Simulation summary

[hybrid DFT (HSE06)] rhombohedral CsTlTi4V6O24 (R-3, #148): volume = 15 Å³/atom
[Boltzmann equation in PET-MAD, on a structure that the potential relaxed and DFT didn't] NaAlSb4 (Pnma), temperature: 300: mean lattice thermal conductivity at 300 K by the Boltzmann equation in a learned potential = 0.84 W/(m K), lattice thermal conductivity in its best direction at 300 K by the Boltzmann equation in a learned potential = 1.57 W/(m K), lattice thermal conductivity in its worst direction at 300 K by the Boltzmann equation in a learned potential = 0.47 W/(m K), ratio of the best direction's lattice thermal conductivity to the worst's at 300 K by the Boltzmann equation in a learned potential = 3.35, mean lattice thermal conductivity with one isotope of each element at 300 K by the Boltzmann equation in a learned potential = 0.84 W/(m K), mean width of the phonons, as a share of their frequency, at 300 K by the Boltzmann equation in a learned potential = 3.41 %
[DFT (r2SCAN)] cubic TiPdPb (F-43m, #216): volume = 21 Å³/atom
[DFT (r2SCAN)] monoclinic GaSiPN4 (Cc, #9): energy of formation = -0.8 eV/atom